[ωB97M-V//ωB97X-D3(BJ)] reaction RuFCl⁺(g) → RuF(g) + Cl⁺(g) (remark: not checked against measurements): dissociation energy D_0 = 6.99 eV
[ωB97M-V//ωB97X-D3(BJ)] reaction PO2⁺(g) → PO(g) + O⁺(g) (remark: not checked against measurements): dissociation energy D_0 = 8.10 eV
[ωB97M-V//ωB97X-D3(BJ)] reaction GaCl2(OH2)⁺(g) → GaCl(OH2)(g) + Cl⁺(g) (remark: not checked against measurements): dissociation energy D_0 = 8.28 eV
[ωB97M-V//ωB97X-D3(BJ)] loss of F⁻ from gaseous Si(GeH3)F3⁻ to give Si(GeH3)F2 (remark: not checked against measurements): dissociation energy D_0 = 3.55 eV
[ωB97M-V//ωB97X-D3(BJ)] removal of one neutral CO fragment from the free Fe(C4H6)(CO)⁻ ion to leave Fe(C4H6)⁻, ligand: butadiene (remark: not checked against measurements; the double hybrid and the other functionals disagree; a ground state's spin is unsure; spin-contaminated): dissociation energy D_0 = 1.66 eV
[ωB97M-V//ωB97X-D3(BJ)] gas-phase dissociation SMe⁺ → CH3 + S⁺, parent molecule: methanethiyl radical (remark: not checked against measurements): dissociation energy D_0 = 4.37 eV
[ωB97M-V//ωB97X-D3(BJ)] GeH3Cl⁺ → GeH2Cl⁺ + H (gas phase) (remark: not checked against measurements): dissociation energy D_0 = 0.46 eV
[ωB97M-V//ωB97X-D3(BJ)] loss of F⁻ from gaseous CF2ClBr⁻ to give CFClBr (remark: not checked against measurements): dissociation energy D_0 = 2.61 eV
[ωB97M-V//ωB97X-D3(BJ)] gas-phase dissociation CoCp(CO)⁺ → CoCp⁺ + CO (remark: not checked against measurements; unsure, as CCSD(T) disagrees; a ground state's spin is unsure): dissociation energy D_0 = 1.29 eV
[ωB97M-V//ωB97X-D3(BJ)] reaction GaH(AsH3)⁺(g) → GaH(g) + AsH3⁺(g) (remark: not checked against measurements): dissociation energy D_0 = 2.41 eV
[ωB97M-V//ωB97X-D3(BJ)] gas-phase dissociation PPhCl2⁺ → PCl2⁺ + Ph (remark: not checked against measurements): dissociation energy D_0 = 3.29 eV
[ωB97M-V//ωB97X-D3(BJ)] gas-phase dissociation Co(allyl)(CO)2⁺ → Co(CO)2⁺ + allyl (remark: not checked against measurements; the double hybrid and the other functionals disagree): dissociation energy D_0 = 2.46 eV
[ωB97M-V//ωB97X-D3(BJ)] gas-phase dissociation Nb(NtBu)H3⁺ (rearranged) → NbH3 + NtBu⁺ (rearranged) (remark: not checked against measurements; unsure, as CCSD(T) disagrees; the double hybrid and the other functionals disagree; a structure keeps a stray imaginary mode): dissociation energy D_0 = 4.31 eV
[ωB97M-V//ωB97X-D3(BJ)] reaction TiCl2(NH2)⁺(g) → TiCl2(g) + NH2⁺(g) (remark: not checked against measurements): dissociation energy D_0 = 6.64 eV
[ωB97M-V//ωB97X-D3(BJ)] loss of Br⁻ from gaseous WCl3Br2⁻ to give WCl3Br (remark: not checked against measurements): dissociation energy D_0 = 2.36 eV
[ωB97M-V//ωB97X-D3(BJ)] gas-phase dissociation NHEt⁺ (rearranged) → CH2=NH + CH3⁺, parent molecule: ethylaminyl radical (remark: not checked against measurements): dissociation energy D_0 = 5.35 eV
[ωB97M-V//ωB97X-D3(BJ)] loss of a neutral F atom from gaseous SF⁻ to give S⁻ (remark: not checked against measurements): dissociation energy D_0 = 3.86 eV
[ωB97M-V//ωB97X-D3(BJ)] the gas-phase dissociation FeI(CO)⁺ → FeI⁺ + CO (remark: not checked against measurements): dissociation energy D_0 = 1.20 eV
[ωB97M-V//ωB97X-D3(BJ)] IrCl(CO)2⁺ → Ir(CO)2⁺ + Cl (gas phase) (remark: not checked against measurements; a ground state's spin is unsure): dissociation energy D_0 = 3.00 eV
[ωB97M-V//ωB97X-D3(BJ)] gas-phase dissociation AlH2(vinyl)⁺ → AlH2⁺ + C2H3 (remark: not checked against measurements): dissociation energy D_0 = 1.62 eV
[ωB97M-V//ωB97X-D3(BJ)] the gas-phase dissociation SiPh(OMe)2⁺ → SiPh(OMe)⁺ + OCH3 (remark: not checked against measurements): dissociation energy D_0 = 5.23 eV
[ωB97M-V//ωB97X-D3(BJ)] Ru(C2H4)(CO)4⁺ → Ru(C2H4)(CO)3⁺ + CO (gas phase) (remark: not checked against measurements; far from the other functionals): dissociation energy D_0 = 1.01 eV
[ωB97M-V//ωB97X-D3(BJ)] reaction GeF(OH)3⁺(g) → Ge(OH)3(g) + F⁺(g) (remark: not checked against measurements): dissociation energy D_0 = 11.48 eV
[ωB97M-V//ωB97X-D3(BJ)] gas-phase dissociation AcOnBu⁻ (in loosely held pieces) → CH3CH2CH2CH2O + CH3CO⁻, parent molecule: butyl acetate (remark: not checked against measurements; the ion is at best metastable): dissociation energy D_0 = 3.56 eV
[ωB97M-V//ωB97X-D3(BJ)] the gas-phase dissociation AsCl2(OEt)⁺ → AsCl(OEt) + Cl⁺ (remark: not checked against measurements; the ion is at best metastable): dissociation energy D_0 = 6.53 eV
[ωB97M-V//ωB97X-D3(BJ)] the gas-phase dissociation CF2=CFCH=CH2⁻ → CF2CFCHCH⁻ + H, parent molecule: 1,1,2-trifluoro-1,3-butadiene (remark: not checked against measurements): dissociation energy D_0 = 3.36 eV
[ωB97M-V//ωB97X-D3(BJ)] the gas-phase dissociation AlH(OMe)⁻ → AlH⁻ + OCH3 (remark: not checked against measurements): dissociation energy D_0 = 4.39 eV
[ωB97M-V//ωB97X-D3(BJ)] gas-phase dissociation InMe(OSiH3)⁺ → In(OSiH3)⁺ + CH3 (remark: not checked against measurements): dissociation energy D_0 = 3.14 eV
[ωB97M-V//ωB97X-D3(BJ)] gas-phase dissociation i-C3F7OCH3⁺ → (CF3)2CFOCH2⁺ + H, parent molecule: heptafluoroisopropyl methyl ether (remark: not checked against measurements): dissociation energy D_0 = 1.28 eV
[ωB97M-V//ωB97X-D3(BJ)] gas-phase bond cleavage of the GeF cation yielding Ge + F⁺ (remark: not checked against measurements; an atom's spin-orbit lowering may be too small): dissociation energy D_0 = 15.28 eV
[ωB97M-V//ωB97X-D3(BJ)] loss of Br⁻ from gaseous Si2Br6⁻ to give SiBr3SiBr2, parent molecule: hexabromodisilane (remark: not checked against measurements): dissociation energy D_0 = 2.04 eV
[ωB97M-V//ωB97X-D3(BJ)] reaction B(OH)2⁺(g) → B(OH)(g) + OH⁺(g) (remark: not checked against measurements): dissociation energy D_0 = 10.41 eV